Simulation summary

Formula & Space group & System & Method & Remark & Result \\
\hline
amorphous HfO$_{2}$ bearing 6.7 OH groups per square nanometer & - & surface Hf atom (bonded to 7 O; 2.6 Å below the adsorbate-free surface's top heavy atom) beside intact adsorbed Zr(NMe2)4, coverage 0.84 per nm² & HSE06 ΔSCF on r²SCAN+rVV10 geometries & its lab check passed, but had no case like this; one small patch, and a learned potential made the glass; at best metastable, as a reacted form is lower; a bond of the surface opens; less sure for a transition metal in a compound & E$_{B}$(Hf 4f7/2) − E$_{B}$(substrate Hf 4f7/2) 0.64 eV \\
Cl at the Σ3 (112)[1$\bar{1}$0] symmetric tilt grain boundary of bcc Mo & - & one solute atom per 0.73 nm² & DFT-r2SCAN & only its sign was checked against measurements & Rice-Wang change in work of separation per solute atom, solute at its most stable site on either fracture surface (negative if embrittling) -6.02 eV; change in work of separation per unit area (solute at its most stable site on either fracture surface) -1.32 J/m² \\
HfSiO$_{4}$ glass & - & one Ne atom, at one cell's lowest site, centred 2.7 Å from the nearest atom of the undisturbed glass, closest contact Ne to O 2.73 Å & rev-vdW-DF2 on r²SCAN+rVV10 geometries & not checked against measurements; a learned potential made the glass & solution energy (relative to the free gas, negative if bound) -0.05 eV \\
W & Im$\bar{3}$m, no. 229 & P_W at the (112) CTB & RPBE on r²SCAN geometries & not checked against measurements & segregation energy at the site closest to the fault plane (negative = bound) -0.115 eV; minimum segregation energy among sites near the fault, negative if attractive -0.595 eV \\